We ran GGA-PBEsol on tin replacing bismuth (SnBi) in Ga₄As₃Bi in P4̄3m (1 out of 4) (remark: doubtful) and found that its substitution energy is 0.18 eV. We ran r2SCAN-L on titanium replacing hafnium (TiHf) in Hf₄Mn in I4/m (1 out of 20) and found that its substitution energy is 0.00 eV. We ran MACE-MPA-0+D3(BJ) (machine-learned potential) on S substituting for Se (site 3 of 3) in SbSe in P-3m1 (1 in 24) and found that its substitution energy is -0.02 eV. We ran MACE-MPA-0 (machine-learned potential) on I substituting for S (site 5 of 7) in Cd2Zn5S7 in R3m (1 in 21) and found that its substitution energy is 0.92 eV. When germanium replacing beryllium (GeBe) in bromellite (BeO) (1 out of 36) is calculated with HSE, the substitution energy is 8.48 eV. We ran GGA-PBEsol on sodium replacing gallium (NaGa) in chalcopyrite CuGaSe₂ (1 out of 10) (remark: doubtful) and found that its substitution energy is 0.70 eV. When Hf substituting for Ta in Ta2Nb2Ru in I4/mmm (1 in 10) is calculated with GGA-PBEsol, the substitution energy is -0.22 eV. We ran r2SCAN+D3(BJ) on tellurium replacing bromine (TeBr) in BaH₅O₃Br in P4/nmm (1 out of 4) and found that its substitution energy is 3.50 eV.